Calculated properties

At the Boltzmann equation in the hybrid HSE06 level, Ca2Ga2TeO8 [C2/m, #12] (temperature: 300) shows a directionally averaged HSE06 κL at 300 K of 6 W/m·K, a lattice contribution to the thermal conductivity at 300 K, minimized over direction (Boltzmann equation, HSE06 hybrid functional) of 4.62 W/m·K, a κL,max/κL,min at 300 K (HSE06, BTE) of 1.45, an average phonon broadening relative to mode frequency at 300 K from the BTE with the HSE06 hybrid functional of 2.78 % and a coherence fraction κC/κL at 300 K (HSE06, BTE) of 7.05 %.